Calculated properties

1. interstitial O in non-crystalline In-Zn oxide of metal ratio In:Zn = 1:3, site hosting a peroxide (O–O) dimer at q = 0, O neighbours Zn at 1.94, 2.08, 2.15 Å and O neighbours Zn at 1.99, 2.14, 2.29 Å: HSE06 (relaxed in HSE06) (remark: a learned potential made the glass; not checked against measurements, and a related check on crystals missed; one site in one model; includes a lasting rearrangement of the glass) (0/-2) defect level above the top of the valence band 1.55 eV
2. monoclinic ZrO2 (P21/c), Mg on Zr's site next to Ti on Zr's site, in its lowest form at each charge: DD-r2SCAN (remark: not checked against measurements) (0/-2) defect level above the top of the valence band 1.67 eV, d(ET − EV)/dp, 0/-2 level 8 meV/GPa, pressure coefficient of the energy separation from the (0/-2) level up to the CBM -6 meV/GPa
3. diamond cubic Si, substitutional Bi next to the Si self-interstitial, net magnetization 1 μB (q = +2), 0 μB (q = +1), metastable geometry for q = +2: HISS (remark: one charge is never the lowest (negative U); the pair isn't bound at some charges; this method missed its lab check) (+2/+1) defect level above the top of the valence band 0.28 eV, (+2/+1) defect level below the bottom of the conduction band 1.14 eV
4. C on Se's site beside a vacancy of Se in the same plane in free-standing monolayer 2H-MoSe2: HSE06 (remark: such values missed their lab check) (+1/0) defect level above the top of the valence band -0.10 eV, (+1/0) defect level below the bottom of the conduction band 2.07 eV, CTL (+1/0) w.r.t. vacuum -5.82 eV, (0/-1) defect level above the top of the valence band 1.17 eV, (0/-1) defect level below the bottom of the conduction band 0.81 eV, CTL (0/-1) w.r.t. vacuum -4.55 eV
5. zinc-blende Ge0.5Si0.5, Ge-site K: r2SCAN with HSE06 band edges (remark: not converged with the cell's size; a charge may not be stable) (+1/0) defect level above the top of the valence band 0.07 eV, (+1/0) defect level below the bottom of the conduction band 1.03 eV
6. cubic O3Y2, O-site B: r2SCAN with HSE06 band edges (remark: the host's gap may be too narrow) (+2/0) defect level above the top of the valence band 4.13 eV, (+2/0) defect level below the bottom of the conduction band 1.52 eV
7. an extra Ir atom in amorphous WO3, mean over cells' lowest sites: HSE06 on r2SCAN geometries (remark: not checked against measurements; a learned potential made the glass; charge or spin leaves the guest in some cells; an electronic state is unsure) (+2/+1) defect level above the top of the valence band 3.30 eV
8. zinc-blende GaP (F-43m), S on P's site next to interstitial H, in its lowest form at each charge: r2SCAN (remark: the pair may not be bound; not checked against measurements) (+2/0) defect level above the top of the valence band 0.36 eV, d(ET − EV)/dp, +2/0 level -27 meV/GPa, pressure coefficient of the energy separation from the (+2/0) level up to the CBM 8 meV/GPa